Computed values

formula; symmetry; case; method; remark; result
amorphous indium gallium zinc oxide (In:Ga:Zn = 2:3:1 in atomic ratio) with interstitial hydrogen; -; Fermi level at the conduction band minimum, against ½H2; HSE06; "a learned potential made the glass; not checked against measurements; some of its traps are shallow in r2SCAN, and may ionise in a larger cell"; std. dev. of formation energy over sites, q = -1 0.46 eV
diamond cubic Si; Fd-3m; Mg_{i} center, charge +2, no free-carrier scattering, 1e20 defects/cm³; PBEsol (partly with r2SCAN force constants) + T-matrix and Boltzmann transport; the same calculation in r2SCAN missed its lab check on dopants that give free carriers; "phononic thermal conductivity kph at 200 K 156 W m⁻¹ K⁻¹; phononic thermal conductivity kph at 400 K 70.2 W m⁻¹ K⁻¹; phononic thermal conductivity kph at 600 K 45.8 W m⁻¹ K⁻¹"
InGaZnO4 quenched into the amorphous state at 270 K ps⁻¹; -; "Ga atom (bonded to 4 O; 3.54 Å from the defect) at interstitial H (charge -1; as a hydroxyl; nearest metals Ga at 2.2 Å, Ga at 2.3 Å, Ga at 2.6 Å, Zn at 2.7 Å and Ga at 2.8 Å)"; r2SCAN; "not checked against measurements; a learned potential made the glass; metals trap two of the electrons, and in HSE06 such forms are almost never as stable as charge +1; includes a lasting rearrangement of the glass; without the cell's charged background, about 0.2 eV higher per unit of positive charge; with the core hole its sign may differ"; "initial-state gallium 1s core-electron binding energy minus its mean value in the film without defects 0.10 eV; initial-state Ga 1s core-level binding energy shift relative to the same atom in the defect-free structure 0.24 eV"
CF3COOH on clean W(110); -; coverage 0.88 per nm², intact; rev-vdW-DF2; the same calculation in r2SCAN+rVV10 missed its lab check; adsorption energy (negative if bound) -2.17 eV
wurtzite Al0.75Sc0.25N with 16.7% Ga on the cation sublattice; -; (0001) film at -2% biaxial strain, one quasi-random Al28Sc12Ga8N48 cell; r2SCAN+rVV10; -; "theoretical density 3.918 g/cm³; effective frequency of polar phonons polarised perpendicular to c 628 cm⁻¹; effective polar phonon frequency for E ∥ c 551 cm⁻¹"
N in place of O at the 180° domain wall on (010) in polar orthorhombic (Pca21) Hf0.5Zr0.5O2; -; with the tetragonal pattern reversed and the polar layers in register, which is locally Pbca, cations ordered in planes that alternate along c, charge -1, defect at (0.25, 0.25, 0.25) of the non-polar parent's cell, 4-fold O site, one defect per 53 Å² of wall, wall moving with oxygen crossing the cation plane; r2SCAN on r2SCAN+rVV10 geometries; not checked against measurements; pristine-wall migration barrier for the same area of wall 0.774 eV
gas-phase reaction Co(iPr-amd)2 → CoH(iPr-amd) + CH3CH(CH3)NC(CH3)NC(CH3)CH3; -; iPr-amd: N,N'-diisopropylacetamidinate; transition-state theory on r2SCAN-D4//PBE0-D3(BJ) with Lindemann falloff; "the same calculation in ωB97M-V missed its lab check on main-group rates; the saddle lies below the separated products"; base-10 logarithm of the reaction rate constant in s⁻¹ at 300 °C in N2 at 100 Pa -0.9
bare molybdenum(110); -; "Mo(CO)6 adsorbed on a full inhibitor layer of 1,2,4-triazole (bound by triazole → C2H3N3*; 2.6 per nm²), 1.54 nm² cell"; rev-vdW-DF2//r2SCAN+rVV10; not checked against measurements; E_ads of the molecule (negative = bound) -0.49 eV
one additional Mg atom in a low-density amorphous SiO2 network; -; Fermi level at mid-gap; DD-PBE0 on r2SCAN geometries; "not checked against measurements; the glass is a bond-switching model"; most stable charge state 2 e
isolated neutral Se–Nb diatomic system; -; lowest electronic state found, positive if the Nb end is positive; scalar-relativistic r2SCAN; -; "dipole moment at a separation of 0.3 Å -3.43 D; dipole moment at a separation of 0.35 Å 0.97 D; dipole moment at a separation of 0.4 Å 0.82 D; dipole moment at a separation of 0.45 Å -0.98 D; dipole moment at a separation of 0.5 Å -0.79 D; dipole moment at a separation of 0.6 Å -1.14 D"
bare Mo(110) versus AlN(0001), with NH2 on three in four of the top Al atoms and NH3 on the rest; -; "initial uptake of MoCl5 after the inhibitor butanal (100 Pa; a layer with a one-molecule gap in each cell wherever it stays), precursor at 10 Pa"; transition-state theory on r2SCAN+rVV10 (no better than guessing on published processes); "this method missed its lab check on sticking probabilities; first steps on ideal surfaces, not a film's selectivity; this approach missed its lab check on selectivity; uptake on AlN is rough; uptake on Mo(110) is rough"; "log10 of the uptake rate ratio of Mo(110) to AlN at 250 °C 3.2; log10 of the uptake rate ratio of Mo(110) to AlN at 400 °C 3.6"
monoclinic P21/c HfO2 with 6.25% cation-site In doping and 1.56% of O sites vacant for charge compensation; -; clamped to the polar phase's (111) plane at -2% biaxial strain, in its own lowest orientation, one quasi-random Hf30In2O63 cell; r2SCAN+rVV10; "not checked against measurements; the monoclinic phase is strongly distorted"; "average clamped static dielectric constant 20.5; static permittivity normal to the film at fixed strain, with its long axis at about 55° to the film's normal, its twofold axis at about 55° to the film's normal and the normal within its acute angle 19.9; ε∞ (mean) 4.54; smallest principal static relative permittivity, strain-clamped 14.7; intermediate principal value of the clamped static dielectric tensor 20.0; highest principal static relative permittivity at constant strain 26.7"